HSE06@PBE run on monoclinic Pb4Cd4S7Se (space group Cm) finished: calculated band gap = 1.9 eV